r²SCAN run on CrRuIrAl (F-43m) finished: shortest Cr–Ir bond length = 2.59 Å, shortest Cr–Ru bond length = 2.59 Å, shortest Ru–Al bond length = 2.59 Å
r2SCAN+U run on rhombohedral MnNa2GeCl6 (R3) finished: E_f = -1.6 eV per atom
r²SCAN run on orthorhombic Ga3ZnSc2 (Fmmm) finished: real part of the dielectric constant at a wavelength of 633 nm = 4.7, imaginary part of the dielectric function at 633 nm = 22
r²SCAN run on orthorhombic In2Ag5Sr (Immm) finished: L* = 91, CIELAB a* = -3, color parameter b* = 9, CIE 1976 a,b chroma = 9
r²SCAN run on tetragonal PdNi2Ti3 (P4/mmm) finished: shear modulus = 55.6 GPa, modulus of elasticity = 149 GPa, Poisson's ratio ν = 0.34, ρ_calc = 7.17 g cm⁻³, bulk modulus = 157 GPa, A^U = 0.08
r²SCAN run on orthorhombic LiNa2CsF4 (Cmcm) finished: shortest Li–F bond length = 1.83 Å, shortest Na–F bond length = 2.28 Å, shortest Cs–F bond length = 2.97 Å
HSE06 run on monoclinic CrCu2K2Te4 (C2/m) finished: calculated band gap = 0.0 eV
r²SCAN run on orthorhombic Cs3NaRe6C6N6S8 (Pmna) finished: splitting of the top two valence bands = 0.00 eV
r2SCAN+rVV10 run on Mg4SnSe6 (Cc) finished: splitting of the top two valence bands = 0.00 eV
r²SCAN run on tetragonal ordered Mg0.5Zn0.5Au3 (P4/mmm) finished: Au–Au nearest-neighbor distance = 2.86 Å, shortest Au–Zn bond length = 2.86 Å, shortest Mg–Au bond length = 2.89 Å
r²SCAN run on monoclinic CaPO3 (P2_1/c) finished: bulk elastic modulus = 34 GPa
r²SCAN run on monoclinic Ti3Se4 (C2/m) finished: maximum local spin magnetic moment μ_spin within a sphere = 0.77 μ_B
r2SCAN+U run on Ca2Fe3Sb(PO4)6 (R3) finished: width of the fully spin-polarized energy window below the VBM = 0.06 eV, absolute difference between majority- and minority-spin CBM energies = 0.10 eV
r2SCAN+U+rVV10 shifted to the HSE06 gap run on FeF3 (C2/m) finished: absorption threshold for vertical transitions at α = 1 μm⁻¹ = 5.18 eV, calculated absorption onset energy minus bandgap = 0.05 eV, absorption threshold for vertical transitions at α = 10 μm⁻¹ = 5.23 eV, direct absorption coefficient at 589 nm = 0.00 per μm, ideal PCE at 0.5 μm absorber thickness (direct transitions only) = 0.0 %
r2SCAN+rVV10 run on monoclinic C4H16I4N2O2Sn (P2_1/c) finished: electron effective mass parallel to the layers = 0.20 mₑ, electron effective mass mn* (density of states) = 1.3 mₑ, 300 K effective density of conduction-band states NC = 3.7e+19 cm^-3, energy separation between the two lowest conduction bands = 0.00 eV, effective mass of a hole (m*h) = 0.23 mₑ, in-plane hole mass = 0.17 mₑ
r2SCAN+rVV10 run on La2OCl3 (C2/m) finished: hull distance = 26 meV per atom, cohesive energy (E_coh) = 5.59 eV per atom, ρ_calc = 4.38 g cm⁻³
r²SCAN run on tetragonal TaZrSi2As2 (P4mm) finished: imaginary part of the interband dielectric function at 0.5 eV = 28, imaginary part of the interband dielectric function at 0.75 eV = 20, imaginary part of the interband dielectric function at 1 eV = 16, imaginary part of the interband dielectric function at 1.25 eV = 17, imaginary part of the interband dielectric function at 1.5 eV = 14, imaginary part of the interband dielectric function at 2 eV = 13
r²SCAN run on orthorhombic CuPt2B (Cmcm) finished: bulk elastic modulus = 234 GPa
r2SCAN+U shifted to the HSE06 gap run on V4O5F7 (P1) finished: RI at 589 nm (38° from the c axis) = 1.91, RI at 589 nm (55° from the c axis) = 2.17, real part of the refractive index at 589 nm with the electric field 17° off the a axis = 2.23
r²SCAN run on tetragonal Au4Ag3Pt (I4/mmm) finished: L* = 82, CIELAB a* = 3, color parameter b* = 9, CIE 1976 a,b chroma = 10
r²SCAN run on tetragonal PtIrTiMg (I-4m2) finished: bare plasma frequency ωpl = 4.71 eV, rms band velocity at the Fermi level = 6.94 ×10⁵ m/s, electrical resistivity times electron MFP = 15.6 ×10⁻¹⁶ Ω m², smallest intraband plasma frequency = 1.49 eV, maximum plasma frequency = 7.88 eV, ρ0λ along the best axis = 5.62 ×10⁻¹⁶ Ω m²
r2SCAN+rVV10 run on trigonal Pb2SICl (P3m1) finished: atomic volume = 32 A^3/atom
r²SCAN run on Cu3O3F (P-1) finished: E_f = -0.8 eV per atom
r2SCAN+U run on marinite Li2CoS2O8 finished: B/G = 1.79, longitudinal speed of sound = 5.70 km/s, shear sound velocity = 3.23 km/s, average speed of sound = 3.59 km/s, θD = 473 K, lower limit of lattice thermal conductivity = 1.3 W/mK
r²SCAN run on monoclinic Pt6Ca2Ge (C2/m) finished: imaginary part of the interband dielectric function at 3 eV = 12, imaginary part of the interband dielectric function at 5 eV = 6.1
r²SCAN run on orthorhombic SnGa3La4 (Pmm2) finished: E_f = -0.8 eV per atom
r²SCAN run on tetragonal Ir4BaB4 (P4_2/n) finished: number of electrons in occupied 5p states per Ba atom = 5.9, occupied Ba 5p band center relative to the Fermi level = -12.81 eV, number of electrons in occupied 5d states per Ir atom = 7.9, occupied Ir 5d band center relative to the Fermi level = -3.86 eV, number of electrons in occupied 2p states per B atom = 2.5, occupied B 2p band center relative to the Fermi level = -5.08 eV
r²SCAN run on orthorhombic Cu2ScSi (Cmcm) finished: average Bader volume of Sc = 10.8 Å³, average Bader volume of Cu = 15.2 Å³, average Bader volume of Si = 16.8 Å³
r²SCAN run on ScNiBN (P4/nmm) finished: C11 = 313 GPa, C12 = 165 GPa, C13 = 130 GPa, C33 = 447 GPa, C44 = 110 GPa, C66 = 163 GPa
r2SCAN+rVV10 run on monoclinic C13H13ClFNO6 (P2_1) finished: magnitude of CQ(Cl) = 68.9 MHz, frequency of the uppermost Cl NQR line = 34.5 MHz, main component Vzz of the EFG tensor at F = 29.3 ×10²¹ V/m², EFG asymmetry parameter η at the F site = 0.01
r²SCAN run on Na6BaHg2 (P4/mmm) finished: small-sphere absorption in water over the 400–700 nm range = 102 μm²/μm³, small-sphere absorption in water over the 700–1350 nm range = 2.8 μm²/μm³
r2SCAN+rVV10 run on DyZrSb (I4/mmm) finished: net magnetic moment excluding 4f moments = 0.00 μB per formula unit